Computed values

When [Ge(OH)$_{2}$(H$_{2}$O)]⁰(aq) (trigonal pyramidal, singlet) is calculated with B3LYP-D4/C-PCM with no outer waters, the highest harmonic wavenumber is 3801 cm-1. We ran B3LYP-D4/C-PCM with no outer waters on [Fe(C$_{2}$H$_{3}$O$_{3}$)(H$_{2}$O)$_{4}$]2+ in water (octahedral, sextet, ligand bound by 1 alcohol O and 1 carboxyl O, protonated at carboxyl O; ligand, in any protonation state: glycolate) and found that its highest harmonic wavenumber is 3809 cm-1. We ran B3LYP-D4/C-PCM with no outer waters on aqueous [Pd(H2O)4]²⁺ (square planar, singlet) and found that its highest harmonic wavenumber is 3761 cm-1. We ran B3LYP-D4/C-PCM with no outer waters on aqueous-phase [Co(C$_{4}$H$_{4}$O$_{6}$)(H$_{2}$O)$_{4}$]+ (octahedral, singlet, ligand bound by 1 alcohol O and 1 carboxyl O, protonated at alcohol O and carboxyl O; ligand, in any protonation state: L-tartrate) and found that its highest harmonic wavenumber is 3794 cm-1. We ran B3LYP-D4/C-PCM with no outer waters on aqueous [VCl2(H2O)4] (octahedral, quartet) and found that its highest harmonic wavenumber is 3824 cm-1. We ran B3LYP-D4/C-PCM with no outer waters on [Cu(OH)(H2O)] dissolved in water (linearly coordinated, singlet spin state) and found that its highest harmonic wavenumber is 3800 cm-1. We ran B3LYP-D4/C-PCM with no outer waters on [NbOF$_{5}$]²⁻ in aqueous solution (octahedral, singlet) and found that its highest harmonic wavenumber is 878 cm-1. When aqueous [SeO2(OH)2] (tetrahedral, singlet) is calculated with B3LYP-D4/C-PCM with no outer waters, the highest harmonic wavenumber is 3656 cm-1. When aqueous [In(C2F3O2)(H2O)5]²⁺ (octahedral, singlet, ligand bound by 1 carboxyl O; ligand, in any protonation state: trifluoroacetate) is calculated with B3LYP-D4/C-PCM with no outer waters, the highest harmonic wavenumber is 3792 cm-1. We ran B3LYP-D4/C-PCM with no outer waters on aqueous [CrO3(OH)]⁻ (tetrahedral, singlet) and found that its highest harmonic wavenumber is 3746 cm-1. We ran B3LYP-D4/C-PCM with no outer waters on [NbO(H$_{3}$SiO$_{4}$)(OH)$_{3}$(H$_{2}$O)]⁻(aq) (distorted octahedral, singlet, ligand bound by 1 O, protonated at O ×3; ligand, in any protonation state: silicate) and found that its highest harmonic wavenumber is 3833 cm-1. We ran B3LYP-D4/C-PCM with no outer waters on aqueous [PbF4]²⁻ (seesaw, singlet) and found that its highest harmonic wavenumber is 332 cm-1. When [VCl(OH)$_{2}$(H$_{2}$O)$_{3}$]⁰(aq) (octahedral, triplet) is calculated with B3LYP-D4/C-PCM with no outer waters, the highest harmonic wavenumber is 3832 cm-1. When [CoCl$_{4}$(H$_{2}$O)$_{2}$]⁻(aq) (octahedral, singlet) is calculated with B3LYP-D4/C-PCM with no outer waters (remark: a closed shell was kept, though an open one is lower; a structure keeps a stray imaginary mode), the highest harmonic wavenumber is 3776 cm-1. When [SiF$_{4}$(OH)]⁻(aq) (trigonal bipyramidal, singlet) is calculated with B3LYP-D4/C-PCM with no outer waters, the highest harmonic wavenumber is 3814 cm-1. We ran B3LYP-D4/C-PCM with no outer waters on aqueous [Mn(OH)(H2O)5]²⁺ (octahedral, quintet) and found that its highest harmonic wavenumber is 3812 cm-1.